First-principles data

[r²SCAN + Boltzmann transport] α-magnesium metal: electron mean free path at 295 K, as ρλ over the phonon-limited resistivity (along a) = 25.4 nm, electron mean free path at 295 K, as ρλ over the phonon-limited resistivity (along c) = 26.9 nm, current-weighted electron mean free path at 295 K (along a) = 27.0 nm, current-weighted electron mean free path at 295 K (along c) = 28.4 nm
[RPBE + Boltzmann transport] Li2IrIn [F-43m] (remark: the same calculation in r2SCAN missed its lab check): electron mean free path at 295 K, as ρλ over the phonon-limited resistivity = 14.0 nm, current-weighted electron mean free path at 295 K = 15.0 nm